First-principles data

AgIn$_6$Bi$_2$ (No. 14) by r2SCAN+rVV10 → mean Bader basin volume (Ag) 21.8 Å³, mean Bader basin volume (In) 25.5 Å³, mean Bader basin volume (Bi) 31.5 Å³
YBiTe (I4/mmm) by r2SCAN+rVV10 → elastic constant (C11) 113 GPa, elastic constant (C12) 64.0 GPa, elastic constant (C13) 24.9 GPa, elastic constant (C33) 115 GPa, elastic constant (C44) 23.4 GPa, elastic constant (C66) 65.1 GPa
Cu(O$_2$)F$_3$ (No. 10) by r2SCAN+rVV10 → elastic constant (C46) 1.3 GPa
C$_4$H$_3$ClO$_4$ (No. 14) by r2SCAN+rVV10 → hole mass (along b) 4.6 m_e, hole mass (at 18° from a) 13 m_e, hole mass (at 18° from the normal to the ab plane) 41 m_e
Tm2S3 (R-3c) by r2SCAN shifted to the HSE06 gap → refractive index at 589 nm (across c) 2.47, refractive index at 589 nm (along c) 2.44
La$_2$Ni$_3$Ga$_6$ (No. 189) by DFT-r2SCAN → permittivity at 633 nm (ε1) -5.4, permittivity at 633 nm (ε2) 11
Cr$_2$FeCo$_9$ (No. 123) by DFT-r2SCAN → volume 11.1 Å³/atom
BaCuPuTe$_3$ (No. 63) by r2SCAN+rVV10 → energy of formation -1.35 eV/atom